First-principles data

1. hexagonal ordered W0.75Mo0.25Se2 (space group P-6m2, hexagonal), uniaxial strain ∥ [11-20]: +3%, transverse dimensions constant: LDA (remark: doubtful) electron band mass 0.81 mₑ
2. monoclinic Al3As2Sb (space group Pm, monoclinic): PBE electron band mass 0.12 mₑ
3. InGa3Se3S (space group P3m1), at 3 GPa: PBE+D3 electron band mass 0.11 mₑ
4. monoclinic CsBi (space group P2_1/c, monoclinic): PBE electron band mass 0.53 mₑ
5. hexagonal Rb5NaSe3 (space group P-62m, hexagonal): r2SCAN electron band mass 0.30 mₑ
6. orthorhombic ordered Ga0.75Al0.25P (space group Amm2, orthorhombic), at p = 1.5 GPa: PBEsol (remark: doubtful) electron band mass 0.42 mₑ
7. orthorhombic AlB2N3 (space group Cmcm, orthorhombic): TPSS (remark: doubtful) electron band mass 0.58 mₑ
8. tetragonal ordered SrHf0.5Zr0.5O3 (space group P4/mbm, tetragonal), +2.4% equibiaxial strain in (001): PBE electron band mass 0.65 mₑ
9. tetragonal GeSc2Se4 (space group I-4m2, tetragonal): LDA (remark: doubtful: the gap is so narrow that the bands may be inverted) electron band mass 0.38 mₑ
10. Sn2AsBr (space group Pmn21), +2% biaxial strain in the (010) plane: rev-vdW-DF2 (remark: doubtful) electron band mass 0.22 mₑ
11. trigonal ordered Mg0.25Cd0.75S0.5Te0.5 (space group P3m1, trigonal), at the lattice parameters of MgZn3S2Te2: PBE electron band mass 0.12 mₑ
12. tetragonal SrPbSnTiO6 (space group I-4, tetragonal), -0.75% equibiaxial strain in (100): LDA (remark: doubtful) electron band mass 0.69 mₑ
13. LiBiZrTiO6 (space group Cm): PBEsol electron band mass 2.33 mₑ
14. monoclinic ordered W0.5Mo0.5S0.75Se1.25 (space group Pm, monoclinic), +2.4% equibiaxial strain in (001): GFN1-xTB (tight binding) electron band mass 0.78 mₑ
15. Al4Sb2AsP (space group P-42m): LDA electron band mass 0.12 mₑ
16. trigonal Zn6SSe4Te (space group P3m1, trigonal): PBE electron band mass 0.09 mₑ